crystal; space group; case; measured; theory; remark; result
Sc₂N; P6₃mc, #186; (11-20) in-plane biaxial strain of +3.6%, no out-of-plane cell relaxation; -; r²SCAN; -; lowest optical phonon at the zone centre (negative if imaginary) 46.45 cm⁻¹
Mg₃Ni₂Cu; Cmmm, #65; -; -; HSE; -; volume 14.4 Å³ per atom
VMoGe₄; C2/m, #12; -; -; HSE12; -; calculated band gap 0.00 eV
WTaNbMo₃; Cmm2, #35; -; -; PET-MAD-S 1.6 (machine-learned potential); -; volume 16.5 Å³ per atom
Li4CaBi2; R-3m; -; -; PET-OMat-S+D3(BJ) (machine-learned potential); without LO-TO splitting; highest zone-center phonon frequency 397 cm⁻¹
ordered CdI₀.₅Cl₂.₅; C2, #5; -; -; HSE; -; formation energy -0.94 eV per atom
AgSCO₃F₃; R-3, #148; -; -; r²SCAN+D3(BJ); -; formation energy -1.35 eV per atom
AgSbS; Pmn21; -; -; PBEsol+SOC; -; density of states within about 0.2 eV of the Fermi level 0.330 states/eV per atom
C15 NbCr₂; -; +1% biaxial strain parallel to (001); -; MACE-MPA-0 (machine-learned potential); -; lowest optical phonon at the zone centre (negative if imaginary) 142.6 cm⁻¹
Ga₂Al; P4/mmm, #123; -; -; r²SCAN; doubtful; density of states within about 0.2 eV of the Fermi level 0.374 states/eV per atom
Ti4PdPt3Ge4; P-43m; -; -; HSE; without LO-TO splitting; highest zone-center phonon frequency 298 cm⁻¹
GeSb₃; R-3m, #166; -; -; r²SCAN; without LO-TO splitting; highest zone-center phonon frequency 166 cm⁻¹
LaOsSi3; I4mm; -3% biaxial strain in the (001) plane; -; optB88-vdW; -; "density of states within about 0.2 eV of the Fermi level 0.363 states/eV per atom; energy relative to the unstrained cell 22.90 meV/atom; mean in-plane stress, positive in tension -6.833 GPa"
HfZrTaNbGe₂; C2/c, #15; -; -; r²SCAN; -; formation energy -0.71 eV per atom
Be₂Cd₃Se₅; R3m, #160; -; -; r²SCAN; -; mean electron effective mass 0.15 electron masses
GeMoO4; I41md; -; -; SCAN; doubtful: it includes the strain energy of another functional's geometry; formation energy -1.93 eV per atom
InAl₂N₃; Imm2, #44; -0.5% biaxial strain parallel to (010); -; vdW-DF-cx; -; volume 11.9 Å³ per atom
RbC; Immm, #71; -; -; HSE; -; "density 2.644 g/cm³; mean distance to the nearest neighbour 2.213 Å; lattice constant a 5.040 Å; lattice constant b 6.284 Å; lattice constant c 7.732 Å; mean distance from the Rb site to its 6 nearest neighbours 3.216 Å"
lithium metaniobate (LiNbO₃); P4mm, #99; -; LiNbO3 (hexagonal, R3c): formation enthalpy -1365.2 kJ/mol, or -2.8299 eV/atom (298 K); LDA; doubtful: it includes the strain energy of another functional's geometry; formation energy -2.82 eV per atom
HfTi₂AlB; P4/mmm, #123; -; -; PET-OMat-S (machine-learned potential); -; "shear modulus (Hill average) 90.93 GPa; Young's modulus (Hill average) 220.7 GPa; elastic constant C11 274.9 GPa; elastic constant C12 56.68 GPa; elastic constant C13 46.20 GPa; elastic constant C33 307.1 GPa"
PtCu2In; I-4m2; -; -; GGA-PBEsol; without LO-TO splitting; highest zone-center phonon frequency 199 cm⁻¹
Cd₄MgBeS₂Se₄; Cm, #8; -; -; GGA-PBEsol; -; volume 24.6 Å³ per atom
ZrSeHCl; R3m, #160; -; -; r²SCAN+D3(BJ); -; volume 17.9 Å³ per atom
Cs2K2TiTe4; C222; -; -; GGA-PBEsol; -; "mean electronic relative permittivity 3.611; long-wavelength refractive index (mean over directions) 1.900"